Calculated properties

Compound  Space group  System  Theory  Remark  Result
CrClBr₂  #12  -  r2SCAN+rVV10  doubtful  hole effective mass (harmonic mean over directions) 2.287 m_e
Nb6PdGa  Pm-3  Si substituting for Ga, 1 in 4  DFT (r2SCAN)  -  electronic DOS in a window of about ±0.4 eV centered on the Fermi energy 1.153 states/eV per atom
Zr₄GaSb  #124  aluminum dopant on a gallium site (AlGa), on 1 of 4 sublattice sites  DFT (r2SCAN)  -  energy of substitution 0.48 eV
Rh₅Pt₂(001) surface  #139  13.4 Å thick  hybrid DFT (HSE06)  -  vacuum work function 5.61 eV
PdAu₂Sn₄(110) surface  #12  7.8 Å thick  DFT (r2SCAN)  -  vacuum work function 4.38 eV
NiNbGe₂  #129  neutral interstitial nickel (Niᵢ), 32-atom simulation cell  DFT (r2SCAN)  doubtful  total spin magnetic moment of the cell 4.407 μ_B
Hf₂Nb₂Zn(110) surface  #139  9.4 Å thick  vdW-DF-C09  -  computed bandgap 0.00 eV
Nb₂CrMn  #225  -  r2SCAN+rVV10  -  computed bandgap 0.00 eV
Sr₂Zn₆Ga₃(101̄0) surface  #189  20.0 Å thick  DFT (r2SCAN)  -  surface energy per unit area 0.75 J/m^2
LiYbPb(112̄0) surface  #187  7.3 Å thick  SOGGA  -  vacuum work function 3.60 eV
Ni₃AuInBi(112̄0) surface  #156  8.8 Å thick  DFT (PBEsol)  -  electronic DOS in a window of about ±0.2 eV centered on the Fermi energy 0.702 states/eV per atom
Ir₂PtAl₃  #123  -  PET-OMat-S (machine-learned potential)  -  cell volume per atom 14.1 Å³ per atom
Ga4Al2P3As3  Pm  neutral P-on-As antisite (site 2 of 3), 24-atom cell  GW (G0W0 from r2SCAN)  -  computed max. energy gap near E_F 1.927 eV; computed ε(lowest unoccupied) − ε(highest occupied) 1.927 eV
Mo₃MnRu₂  #123  -  HISS  -  computed bandgap 0.00 eV
VRh₂(100) surface  #62  10.3 Å thick  PET-OMat-S (machine-learned potential)  -  surface energy per unit area 2.45 J/m^2
TaNb₃Fe₈  #160  cobalt dopant on an iron site (CoFe) (site 2 of 4), on 1 of 32 sublattice sites  DFT (r2SCAN)  -  electronic DOS in a window of about ±0.4 eV centered on the Fermi energy 0.960 states/eV per atom; DOS spin polarization near E_F 28.87 %; total spin magnetic moment of the cell 69.8 μ_B; highest spin magnetic moment among all atomic sites 2.535 μ_B